- monoclinic BeH<sub>6</sub>Rb<sub>4</sub> (space group Cm): r²SCAN shifted to the HSE06 gap zero-frequency electronic refractive index 1.60, ion-clamped dielectric constant 2.57, index of refraction at 589 nm 1.64, long-wavelength birefringence 0.017, birefringence value (Δn) at λ = 589 nm 0.022, Abbe number 21
- tetragonal Br<sub>5</sub>Cs<sub>3</sub>I<sub>2</sub>Pb<sub>2</sub> (space group I4/mmm): r²SCAN + spin-orbit coupling SOC-induced valence-band spin splitting 0.00 meV, valence-band spin-splitting coefficient α 0.00 eV Å, conduction-band spin splitting Δ<sub>c</sub> 0.00 meV, coefficient α of the linear-in-k spin splitting in the conduction band 0.00 eV Å